First-principles data

pristine TiN(100), tricarbonyl(cycloheptatriene)molybdenum adsorbed on a full inhibitor layer of pyridine (bound by pyridine → C5H4N* + ½ H2; 4.5 per nm²), 1.78 nm² supercell | r²SCAN+rVV10 (remark: its electronic state is in doubt) | nearest-neighbor distance from the molecule's O to inhibitor H 2.52 Å | precursor Mo height above the top non-hydrogen atom of the undisturbed layer 3.3 Å | total Bader charge of the adsorbed molecule -0.28 e
clean (0001) surface of ruthenium, tricarbonyl(trimethylenemethane)ruthenium adsorbed on a full inhibitor layer of butylsilane (bound by SiH3(nBu) → SiC4H10* + H2; 6.3 per nm²), 1.57 nm² supercell | r²SCAN+rVV10 (remark: the reference layer relaxed to a lower form) | nearest-neighbor distance from the molecule's O to inhibitor H 2.62 Å | precursor Ru height above the top non-hydrogen atom of the undisturbed layer 3.8 Å | total Bader charge of the adsorbed molecule -0.01 e